formula & symmetry & theory & L* value & CIE a* & b* & CIELAB chroma C* \\
\hline
TiTaWRh & P4mm & r²SCAN & 83 & 1 & 5 & 6 \\